DFT results

With DFT-r2SCAN, we obtain for Nb2VAu (Ama2) (on the lattice of Nb2VRh) a total magnetic moment per atom of 0.32 Bohr magnetons per atom.
Calculations on Sr2RuAlO6 (Fm-3m) (+1.5% (001) biaxial strain) with MS1 (remark: not the ground state) yield a total magnetic moment per atom of 0.30 Bohr magnetons per atom.
With HSE12s, we obtain for EuGe2 (I4/mmm) a total magnetic moment per atom of 2.35 Bohr magnetons per atom.
Calculations on CoRuF6 (R-3) (under 3 GPa pressure) with DFT-r2SCAN yield a total magnetic moment per atom of 0.62 Bohr magnetons per atom.
Calculations on AgCoZnGa (F-43m) with AM05 yield a total magnetic moment per atom of 0.12 Bohr magnetons per atom.
With DFT-r2SCAN, we obtain for Ni2SnO4 (Fd-3m) (on the lattice of Ni2GeO4) a total magnetic moment per atom of 0.57 Bohr magnetons per atom.
Calculations on VRuTaO6 (P4_2nm) with r²SCAN+rVV10 yield a total magnetic moment per atom of 0.21 Bohr magnetons per atom.
With DFT-HSE06, we obtain for NiCoS2 (P-4m2) (uniaxial strain ∥ [100]: +1.5%, transverse dimensions constant) a total magnetic moment per atom of 0.25 Bohr magnetons per atom.
With DFT-r2SCAN, we obtain for PtNO2F6 (Cmmm) (under 1 GPa pressure) a total magnetic moment per atom of 0.10 Bohr magnetons per atom.
With WC, we obtain for Mn3Co (Pm-3m) (at the lattice parameters of Mn3Ir) a total magnetic moment per atom of 3.25 Bohr magnetons per atom.
With AM05+SOC, we obtain for CrRh2Pt (C2/m) a total magnetic moment per atom of 0.42 Bohr magnetons per atom.
Calculations on Cr2CSn (P6_3/mmc) with DFT-HSE06 yield a total magnetic moment per atom of 1.50 Bohr magnetons per atom.
Calculations on VSeCl (C2/m) with HSE06+D3(BJ) (remark: doubtful: the run may have ended in a false, metastable or unconverged electronic or spin state) yield a total magnetic moment per atom of 0.21 Bohr magnetons per atom.
Calculations on Co3Si (Pm-3m) with OFR2 yield a total magnetic moment per atom of 0.25 Bohr magnetons per atom.
Calculations on L12 Co3Pt with DFT-PBEsol yield a total magnetic moment per atom of 1.40 Bohr magnetons per atom.
Calculations on NiZrF6 (Fm-3m) ((001) biaxial strain, ε∥ = +1.5%, ε⊥ = 0) with DFT-r2SCAN yield a total magnetic moment per atom of 0.25 Bohr magnetons per atom.
With DFT-PBEsol, we obtain for Nb3CrC4 (Pm-3m) (+2% (001) biaxial strain) a total magnetic moment per atom of 0.26 Bohr magnetons per atom.
With HISS, we obtain for MoSi5Sn6 (P3m1) a total magnetic moment per atom of 0.17 Bohr magnetons per atom.
With WC, we obtain for MnAl (P4/mmm) (under 10 GPa pressure) a total magnetic moment per atom of 0.89 Bohr magnetons per atom.
With BLYP, we obtain for MnIr2Ga (P4/mmm) a total magnetic moment per atom of 1.00 Bohr magnetons per atom.
With DFT-r2SCAN, we obtain for Cu2CrGaO4 (C2/m) a total magnetic moment per atom of 0.00 Bohr magnetons per atom.
With HSE12s, we obtain for FeCo2PdN (P4/mmm) a total magnetic moment per atom of 1.44 Bohr magnetons per atom.
Calculations on VAu3 (I4/mmm) with PBEsol+SOC (remark: not the ground state) yield a total magnetic moment per atom of 0.58 Bohr magnetons per atom.
With PBEsol+SOC, we obtain for Nb3VAu4 (I4/mmm) a total magnetic moment per atom of 0.12 Bohr magnetons per atom.